CdPSe3, two-dimensional structure by DFT-PBEsol → ionisation energy 5.60 eV
Cd2AsI, two-dimensional structure by PBE+D3(BJ) → ionisation energy 4.21 eV
SnSSe, two-dimensional structure by DFT-PBEsol (remark: doubtful) → ionisation energy 6.29 eV
HgZnCl4, two-dimensional structure by LAK → ionisation energy 7.87 eV
CaGeBr5Cl, two-dimensional structure by DFT (LDA) → ionisation energy 7.46 eV
WMoS4, two-dimensional structure, -1% equibiaxial in-plane strain by DFT-HSE06 → ionisation energy 6.20 eV
molybdenum diselenide (MoSe2), two-dimensional structure by DFT-HSE06 → ionisation energy 5.78 eV
Sn2N2ClBr, two-dimensional structure by DFT-PBE (remark: doubtful) → ionisation energy 7.14 eV
MoS2, sheet, +0.5% biaxial strain in its plane by LAK → ionisation energy 6.18 eV
cupric fluoride (CuF2), two-dimensional structure, +1.2% equibiaxial in-plane strain by HSEsol → ionisation energy 9.86 eV
HfZrSe2Te2, sheet, +3.6% biaxial strain in its plane by DFT-PBE (remark: doubtful) → ionisation energy 4.97 eV
InBiSb4Se6Te3, two-dimensional structure, +4.8% equibiaxial in-plane strain by r2SCAN+D4 (remark: doubtful) → ionisation energy 5.75 eV
Sc2Se2Te, two-dimensional structure by HSE03 (remark: doubtful) → ionisation energy 5.77 eV
ZnSn2O3, two-dimensional structure by DFT-PBE → ionisation energy 4.92 eV
ScSbSeTe2, two-dimensional structure, +2.4% equibiaxial in-plane strain by DFT-HSE06 (remark: doubtful) → ionisation energy 6.25 eV
chromium sulfur bromide (CrSBr), two-dimensional structure, +2.4% in-plane uniaxial strain perpendicular to the shortest lattice vector, other dimensions fixed by PBEsol+U → ionisation energy 6.49 eV
GaS, sheet by PBE+D3(BJ) → ionisation energy 6.26 eV
zirconium molybdate (ZrMo2O8), two-dimensional structure by HSE06@PBE → ionisation energy 9.98 eV
Tl2O, sheet by DFT-PBEsol → ionisation energy 4.86 eV
SnSe2, sheet, on the lattice of SnS2 by DFT-PBEsol → ionisation energy 5.49 eV
LiBiCl4, two-dimensional structure, -1.5% equibiaxial in-plane strain by DFT-PBE → ionisation energy 7.53 eV
BiSb5Te9, two-dimensional structure, uniaxial ε = +2% along the shortest lattice translation by WC → ionisation energy 5.01 eV
tin(II) sulfide (SnS), two-dimensional structure by DFT-r2SCAN → ionisation energy 4.76 eV
Ti4SeS7, two-dimensional structure, uniaxial ε = +1.5% along the shortest lattice translation by DFT-PBE (remark: doubtful: the cells may differ in a second way, such as a distortion that only some of them made, so their differences needn't come from the stated change) → ionisation energy 5.66 eV